A pair made of substitutional carbon on the nitrogen site and a nitrogen vacancy in c-BN (charge +1, spin 1/2, about Cs symmetry, nucleus: B with 3 N at 1.48 to 1.49 Å, 2.92 Å from the atom with the most spin, mean of 2 alike) was studied in PBEsol on HSE06 geometries, where its ¹¹B Fermi contact term A_iso equals 14.9 MHz, its dipolar hyperfine coupling T of ¹¹B (A∥ = a_iso + 2T) equals 10.2 MHz, its C_Q(¹¹B) equals 3.27 MHz and its spin density integrated over the atom's Voronoi cell equals 0.172 electrons.